Within ωB97M-V without VV10//ωB97X-D3(BJ), gaseous Sb(NMe2) (name: (dimethylamido)antimony) (remark: not checked against measurements; a ground state's spin is unsure) is found to have a rotationally averaged electronic polarisability in the static limit of 12.5 Å^3.